Task: estimate the GGA-PBEsol result for EuNiSi3 in I4mm (on the lattice of EuNiGe3).
Answer: maximum atom-resolved spin moment 6.452 μB

Task: estimate the HSE result for BeAl2SiN4 in I-42m.
Answer: K0 223 GPa

Task: estimate the EAM (force field) result for TaCu3Al in Cmcm (remark: doubtful: it relaxed to a cell whose proportions differ from the given one's by over 8%; without LO-TO splitting).
Answer: maximum zone-center phonon frequency (no LO-TO splitting) 271 cm^-1

Q: What does r²SCAN give for ordered BeCdSe1.5Te0.5 in C2, no. 5?
A: The mass density is 5.331 g/cc, the average nearest-neighbor distance is 2.380 Å, the a is 12.41 Å, the unit cell dimension b is 5.832 Å, the length of lattice vector c is 5.868 Å and the ∠(a, c) of the conventional cell is 117.0 °.